OH/NH-terminated β-Si3N4(0001) with 6.0 OH nm⁻² and 6.0 NH nm⁻², C atom (in C12H33HfN4; bonded to 3 H and N; C-N 1.48 Å) of reacted Hf(NEtMe)4 (turned into C12H33HfN4 (with H from the slab, on O)), surface coverage 0.67 nm⁻² by PBEsol ΔSCF on r²SCAN+rVV10 geometries (remark: not checked against measurements; the surface is metastable, as it has a lower form; other products may be lower) -> C 1s binding-energy shift relative to gas-phase Hf(NEtMe)4 (C bonded to 3 H and N), averaged over 4 atoms of this kind 0.82 eV
fluorinated monoclinic HfO2(-111), with 18.3 F per nm², C atom (bonded to H and 3 F) of intact adsorbed CHF3, coverage 0.76 per nm² by PBEsol ΔSCF on r²SCAN+rVV10 geometries (remark: not checked against measurements; the surface is metastable, as it has a lower form) -> C 1s binding energy shift vs. gaseous CHF3 (reference C bonded to H and 3 F) -0.39 eV